Computed values

HfSn2S6 in C2/m | GLLB-SC | calculated electronic band gap 1.42 eV
Hf2Sn2Se3S5 in P1, P substituting for S (site 1 of 5), 1 in 10 | r2SCAN+rVV10 (remark: doubtful: it includes the strain energy of another functional's geometry) | energy of substitution 2.92 eV
GeO<sub>8</sub>Zr<sub>3</sub> in I-42m, #121 | PBE | calculated electronic band gap 4.04 eV
CdSe<sub>2</sub>Zn (11-20) in R3m, #160, 16.8 Å film | PBE | surface energy γ 0.24 J/m2
MoN<sub>2</sub>W in P6<sub>3</sub>/mmc, #194 | PBE | electronic density of states near the Fermi level (within about 0.4 eV) 0.422 states/eV per atom
Y2AlGaO6 in R3 | MACE-MPA-0 (machine-learned potential) | elastic stiffness constant C<sub>44</sub> 80.12 GPa | maximum zone-centre phonon frequency ω<sub>max</sub> of the modelled cell 703.4 cm-1 | ν<sub>H</sub> 0.237 | longitudinal acoustic velocity (polycrystalline average) 6.337 km/s | speed of sound (shear waves, polycrystal) 3.720 km/s | elastic-constant Debye temperature T<sub>D</sub> 551.9 K
O<sub>6</sub>Ti<sub>3</sub>Y in R3, #146 | SevenNet-l3i5 (machine-learned potential) | speed of sound (shear waves, polycrystal) 3.101 km/s | elastic-constant Debye temperature T<sub>D</sub> 460.9 K
Sc3AlN4 in C2/m | PBE (remark: doubtful: the gap is so narrow that the bands may be inverted) | m<sub>e</sub>* 0.25 m0
AlB2-type YB2 in P6/mmm, La substituting for Y, 1 in 8 | PBE | energy of substitution 1.65 eV
Ba<sub>2</sub>Ge<sub>4</sub>Ni<sub>5</sub> (100) in C2/m, #12, 5.4 Å film | WC (remark: doubtful) | electronic density of states near the Fermi level (within about 0.2 eV) 0.756 states/eV per atom
TiCoSi in P31m | WC | electronic density of states near the Fermi level (within about 0.4 eV) 0.735 states/eV per atom
tetragonal BiIO in P4/nmm, #129, two-dimensional crystal, 2 layers | optB88-vdW | E<sub>vac</sub> − E<sub>CBM</sub> 4.94 eV